| Formula | Theory | Work of separation [J m-2] | Smallest cross-interface atomic separation [Å] | Interface dipole barrier [eV] |
|---|---|---|---|---|
| P-4m2 InGaAs2(100) [zincblende (110)] on P4/nmm LiOH(001) | r2SCAN+rVV10 | 0.219 | 2.45 | 0.617 |